Compound  System  Functional  Remark  Result
amorphous oxide with a metal composition of In:Ga:Zn = 1:2:1  O atom (bonded to 1 In and 2 Ga; 3.84 Å from the defect) at interstitial H (charge -1; as a hydroxyl; nearest metals Ga at 2.4 Å, In at 2.5 Å, Ga at 3.0 Å, In at 3.3 Å and Ga at 3.3 Å)  HSE06 on r2SCAN geometries  such values missed their lab check; a learned potential made the glass; metals trap two of the electrons, and in HSE06 such forms are almost never as stable as charge +1; includes a lasting rearrangement of the glass  C_Q(¹⁷O) 4.91 MHz
amorphous InGaZnO₄ quenched at 3 K/ps  O atom (bonded to 3 In and 1 Zn; 3.39 Å from the defect) at an O vacancy holding two H (charge 0; as two H on metals; the missing O was bonded to 1 In, 1 Ga and 2 Zn; nearest metals Ga at 1.9 Å, Zn at 2.2 Å, In at 2.4 Å, Zn at 2.5 Å and Ga at 3.5 Å)  HSE06 on r2SCAN geometries  such values missed their lab check; a learned potential made the glass  C_Q(¹⁷O) 2.62 MHz
amorphous oxide with a metal composition of In:Ga:Zn = 1:3:2  O atom (bonded to 2 Ga and 1 Zn; 3.11 Å from the defect) at an O vacancy (charge 0; the missing O was bonded to 3 Ga; nearest metals Ga at 1.4 Å, Ga at 1.6 Å, Ga at 3.3 Å, Zn at 3.3 Å and Zn at 3.3 Å)  r2SCAN meta-GGA  such values missed their lab check; a learned potential made the glass  C_Q(¹⁷O) 4.00 MHz; ηQ 0.52
amorphous oxide with a metal composition of In:Ga:Zn = 10:1:1  O atom (bonded to 2 In and 1 Ga; 3.49 Å from the defect) at interstitial H (charge +1; as a hydroxyl; nearest metals In at 2.7 Å, In at 2.7 Å, In at 2.8 Å, In at 2.8 Å and In at 2.9 Å)  LAK on r2SCAN geometries  such values missed their lab check; a learned potential made the glass  C_Q(¹⁷O) 3.52 MHz
amorphous In₂O₃  O atom (bonded to 4 In; 3.48 Å from the defect) at interstitial H (charge -1; as H on metal; nearest metals In at 1.9 Å, In at 1.9 Å, In at 2.7 Å, In at 2.7 Å and In at 3.4 Å)  HSE06 on r2SCAN geometries  such values missed their lab check; a learned potential made the glass; usually not the lowest form at this charge; includes a lasting rearrangement of the glass  C_Q(¹⁷O) -2.79 MHz
amorphous oxide with a metal composition of In:Ga:Zn = 2:1:3  O atom (bonded to 1 Ga and 2 Zn; to 1 In, 1 Ga and 1 Zn without the defect; 3.02 Å from the defect) at interstitial H (charge -1; as a hydroxyl; nearest metals Zn at 2.4 Å, Ga at 2.5 Å, In at 2.7 Å, In at 2.7 Å and In at 2.7 Å)  r2SCAN meta-GGA  such values missed their lab check; a learned potential made the glass; metals trap two of the electrons, and in HSE06 such forms are almost never as stable as charge +1; includes a lasting rearrangement of the glass  C_Q(¹⁷O) -1.61 MHz; ηQ 0.55
amorphous oxide with a metal composition of In:Ga:Zn = 2:1:1  O atom (bonded to 2 In and 1 Ga; 2.77 Å from the defect) at interstitial H (charge -1; as a hydroxyl; nearest metals Ga at 2.4 Å, Zn at 2.5 Å, In at 2.6 Å, Zn at 2.7 Å and Ga at 3.1 Å)  r2SCAN meta-GGA  such values missed their lab check; a learned potential made the glass; metals trap two of the electrons, and in HSE06 such forms are almost never as stable as charge +1; includes a lasting rearrangement of the glass  C_Q(¹⁷O) 4.53 MHz; ηQ 0.37
amorphous oxide with a metal composition of In:Ga:Zn = 3:1:2  O atom (bonded to 3 In and 1 Zn at 2.06 to 2.17 Å), sample 6, generated by quenching, no defect introduced  HSE06 on r2SCAN geometries  such values missed their lab check; a learned potential made the glass  C_Q(¹⁷O) 1.46 MHz
amorphous Ga₂O₃  O atom (bonded to 3 Ga at 1.85 to 1.86 Å), sample 4, generated by quenching, no defect introduced  HSE06 on r2SCAN geometries  such values missed their lab check; a learned potential made the glass  C_Q(¹⁷O) 6.09 MHz
amorphous In-Ga-Zn oxide (In:Ga:Zn = 4:2:3)  O atom (bonded to 2 In and 2 Zn at 1.94 to 2.23 Å), defect-free, quenched sample 5  r2SCAN meta-GGA  such values missed their lab check; a learned potential made the glass  C_Q(¹⁷O) -1.52 MHz; ηQ 0.63
indium gallium oxide (amorphous, 3 In per 1 Ga)  O atom (bonded to 3 In and 1 Ga; to 4 In without the defect; 3.00 Å from the defect) at an O vacancy holding one H (charge -1; as H on metal; the missing O was bonded to 3 In and 1 Ga; nearest metals In at 2.0 Å, Ga at 2.1 Å, In at 2.5 Å, In at 3.3 Å and In at 3.6 Å)  HSE06 on r2SCAN geometries  such values missed their lab check; a learned potential made the glass; it may ionize in a larger cell; metals trap two of the electrons, and in HSE06 such forms are almost never as stable as charge +1; includes a lasting rearrangement of the glass  C_Q(¹⁷O) 2.61 MHz
amorphous In-Ga oxide (In:Ga = 1:1)  O atom (bonded to 3 Ga; 2.96 Å from the defect) at an O vacancy holding two H (charge 0; as two H on metals; the missing O was bonded to 1 In and 2 Ga; nearest metals Ga at 1.9 Å, Ga at 2.0 Å, In at 2.2 Å, In at 3.2 Å and Ga at 3.2 Å)  LAK on r2SCAN geometries  such values missed their lab check; a learned potential made the glass  C_Q(¹⁷O) 5.27 MHz